Calculated properties

Crystal  Symmetry  Case  Functional  Remark  Result
PbCuSeF  P4/nmm, #129  -  r2SCAN+D3(BJ)  -  hole effective mass (harmonic mean over directions) 0.919 m0
Ga₂AlN₂P  Imm2, #44  -  r2SCAN meta-GGA  -  hole effective mass (harmonic mean over directions) 0.445 m0; median optical excitation energy 6.338 eV
RbTe  Pbam, #55  ε_[100] = +2.4%, uniaxial  DFT (PBEsol)  -  hole effective mass (harmonic mean over directions) 0.560 m0; ΔE vs. the undeformed cell 1.133 meV per atom; uniaxial stress (tension positive) 0.404 GPa
LiSn₂Cl₅  P1, #1  under biaxial strain of +3% in the (001) plane  r2SCAN meta-GGA  -  hole effective mass (harmonic mean over directions) 1.083 m0
LiNbRhTl  F-43m, #216  -  EV93  -  hole effective mass (harmonic mean over directions) 0.318 m0
C₇H₆Bi₂  P2₁, #4  -  HSE06+D3  doubtful  hole effective mass (harmonic mean over directions) 0.856 m0
RaAg₂SiS₄  I222, #23  in the RaAg₂SiSe₄ lattice  r2SCAN meta-GGA  -  hole effective mass (harmonic mean over directions) 0.560 m0
SnZnSSe  P3m1, #156  +3% biaxial strain parallel to (0001), zero out-of-plane strain  rev-vdW-DF2  -  hole effective mass (harmonic mean over directions) 0.429 m0; ΔE vs. the undeformed cell 14.28 meV per atom; average in-plane normal stress (+ tensile, − compressive) 2.888 GPa